DFT results

| Formula | Symmetry | Method | Volume [Å³ per atom] |
|---|---|---|---|
| TiFeAl2 | F-43m | vdW-DF2 | 14.0 |
| TaNb3W4 | I4mm | PET-OMat-S (machine-learned potential) | 17.1 |
| TiW2NbO8 | Cmm2 | r2SCAN | 11.1 |
| BaIrRhP2 | I-4m2 | MACE-MPA-0 (machine-learned potential) | 20.5 |